{"compound": "In-Ga-Zn oxide (amorphous, 10:1:1 metal atomic ratio)", "system": "In atom (bonded to 5 O at 2.07 to 2.28 Å), pristine structure from quench run 2", "method": "r2SCAN with semicore states", "remark": "such values missed their lab check, which had only other elements; a learned potential made the glass", "C_Q(¹¹⁵In) [MHz]": 149}
{"compound": "In-Ga-Zn oxide (amorphous, 5:1:6 metal atomic ratio)", "system": "O atom (bonded to 1 In, 1 Ga and 1 Zn; 2.70 Å from the defect) at an O vacancy holding one H (charge -1; as H on metal; the missing O was bonded to 1 In, 1 Ga and 2 Zn; nearest metals Zn at 1.9 Å, Ga at 1.9 Å, In at 2.2 Å, Zn at 2.3 Å and Zn at 3.4 Å)", "method": "r2SCAN meta-GGA", "remark": "not checked against measurements; a learned potential made the glass; it may ionize in a larger cell; metals trap two of the electrons, and in HSE06 such forms are almost never as stable as charge +1; without the cell's charged background, about 0.2 eV higher per unit of positive charge; with the core hole its sign may differ", "O 1s BE shift (initial state only) vs. mean O BE of the defect-free film [eV]": -0.21, "defect-induced initial-state shift in the O 1s binding energy of the same atom [eV]": -0.05}
{"compound": "clean Co(0001) surface", "system": "surface Co atom (bonded to 9 Co, and to Cl of the adsorbate; level with the adsorbate-free surface's top heavy atom; one of 2 alike) beside reacted ClF3 (split into Cl (on Co) and 3 × F (on Co)), 1.19 nm⁻² coverage", "method": "r2SCAN ΔSCF on r2SCAN+rVV10 geometries", "remark": "its lab check passed, but had no case like this; its calibration, in a metal, may not carry over; other products may be lower; about the mean of a spin-split line", "binding energy E_b of the cobalt 2p3/2 level with respect to the Fermi energy after calibration to one experimental line [eV]": 778.22}
{"compound": "InGaZnO₄ (indium gallium zinc oxide)", "space_group": "P2/m, monoclinic", "system": "In-site W paired with the Zn vacancy, Ga and Zn ordered in rows, charge +2, spin 1/2, on the In site with 6 O at a mean 2.19 Å, about C1 symmetry, nucleus: Ga with 5 O at 1.87 to 2.18 Å, 1.87 Å from the atom with the most spin", "method": "DD-PBE0 on HSE06 geometries", "remark": "not fully relaxed", "⁶⁹Ga quadrupolar coupling constant C_Q [MHz]": -12.0, "Voronoi spin population of the atom [electrons]": -0.011}
{"compound": "HN(CH₃)₂ adsorbed on IrAl(110) exposing both Al and Ir atoms", "method": "rev-vdW-DF2", "remark": "this method missed its lab check on binding energies", "adsorption Gibbs free energy ΔG_ads(T, p) at T = 200 °C and p = 10 Pa, harmonic approximation [eV]": 0.10, "adsorption Gibbs free energy ΔG_ads(T, p) at T = 300 °C and p = 10 Pa, harmonic approximation [eV]": 0.35, "adsorption Gibbs free energy ΔG_ads(T, p) at T = 400 °C and p = 10 Pa, harmonic approximation [eV]": 0.60}
{"compound": "3-atom Au cluster on bare NiSi(010), in the setting Pnma, whose b is the shortest axis", "system": "lowest-energy configuration found, surface reaction allowed", "method": "RPBE", "remark": "the same calculation in r2SCAN+rVV10 missed its lab check; may include a change of the surface itself; it reacts with the surface, and a lower structure may well be missing; the thin slab distorts; the surface is metastable, as it has a lower form", "energy gain per atom on clustering of isolated adatoms (positive if clustering is favourable) [eV]": -0.08, "energy per atom relative to the bulk metal [eV]": -0.47, "E_bind per atom, free-atom reference (positive = stable) [eV]": 2.92}
{"compound": "amorphous Al2O3 with 7.2 OH per nm²", "system": "N atom (in C6H19AlN3; bonded to H, 2 C and Al; donating an H bond to O) of reacted Al(NMe2)3 (turned into C6H19AlN3 (with H from the slab, on Al and O)), coverage 0.90 per nm²", "method": "r2SCAN+rVV10", "remark": "one small patch, and a learned potential made the glass; the surface is metastable, as it has a lower form; other products may be lower", "d(N–H) [Å]": 1.04, "shortest N–C bond [Å]": 1.47, "longest N–C bond length [Å]": 1.48, "d(N–Al) [Å]": 1.99, "H···O distance of the donated hydrogen bond [Å]": 1.70, "height relative to the topmost heavy atom of the surface before adsorption [Å]": 1.5}
{"compound": "the gas-phase protolysis MoO2Br2 + N2H4 → MoO2(NH2NH)Br + HBr", "method": "ωB97X-D3(BJ)", "TS entropy at 298 K and 1 bar relative to separated reactants (singlet pathway, step 1 of 2) [J/(mol K)]": -182.2, "ΔZPE‡ relative to separated reactants (singlet path, step 1 of 2) [kJ mol⁻¹]": 2.4}
{"compound": "Hf-Al compound HfAl", "space_group": "Cmcm, orthorhombic", "system": "randomly distributed Hf_Al substitutional defects, 6.2 defects per 100 lattice sites, i.e. 12% of the Al sublattice", "method": "DFT (PBEsol)", "typical Al–Al nearest-neighbor distance [Å]": 2.63, "typical nearest-neighbor distance from Al to Hf [Å]": 2.84, "typical Hf–Hf nearest-neighbor distance [Å]": 2.99}
{"compound": "amorphous In-Ga-Zn oxide (In:Ga:Zn = 2:1:1)", "system": "In atom (with a share of the trapped electrons; neighbours O at 2.16, 2.18, 2.19, 2.23 and 2.65 Å; nearest metal In at 2.83 Å; 5.0 Å from the defect) at interstitial H (charge -1; as a hydroxyl; nearest metals Zn at 2.3 Å, In at 2.6 Å, In at 2.7 Å, In at 3.0 Å and In at 3.0 Å)", "method": "LAK ΔSCF on r2SCAN geometries", "remark": "not checked against measurements; a learned potential made the glass; it may ionize in a larger cell; metals trap two of the electrons, and in HSE06 such forms are almost never as stable as charge +1; without the cell's charged background, about 0.2 eV higher per unit of positive charge", "core-electron binding energy shift ΔCEBE of In 3d from the In mean in the defect-free film [eV]": -0.82}
{"compound": "gaseous Fe(C6H6)", "system": "name: (benzene)iron", "method": "ωB97M-V//ωB97X-D3(BJ)", "remark": "spin-contaminated; a structure keeps a stray imaginary mode", "cation energy change on optimisation from the neutral molecule's geometry [eV]": -0.50}
{"compound": "isolated neutral Sb–Xe atom pair", "system": "lowest electronic state found, unrestricted calculation", "method": "scalar-relativistic r2SCAN", "spin-squared expectation value ⟨S²⟩ at 3.75 Å": 3.75, "spin-squared expectation value ⟨S²⟩ at 4 Å": 3.75}